formula, symmetry, theory, elastic constant (C24) [GPa], elastic constant (C25) [GPa], elastic constant (C26) [GPa], elastic constant (C34) [GPa], elastic constant (C35) [GPa], elastic constant (C36) [GPa]
triclinic CuC6O6S2F4·6H2O, "P-1, #2", r2SCAN+rVV10, -3.2, -1.1, 9.1, -8.9, 7.6, -0.9